Computed values

We ran r2SCAN meta-GGA on dissolved Ti in HfB2 (space group P6/mmm) (rich limits set by the pure elements or spontaneous vacancies, ignoring other compounds) (remark: this method missed its lab check; may not be converged with the cell's size; this route is in doubt) and found that its activation energy for Hf-vacancy-mediated diffusion at equilibrium under Hf-rich conditions, referenced to the most stable site is 10.92 eV and its equilibrium activation energy for diffusion by the Hf vacancy mechanism, relative to its most stable site (B-rich limit) is 7.71 eV.